DFT-LDA predicts that the BaMgAgGa (11-20) surface (space group No. 160) (slab thickness = 7.0 Å) (remark: doubtful: it includes the strain energy of another functional's geometry) has a surface energy per unit area of 0.87 J/m2.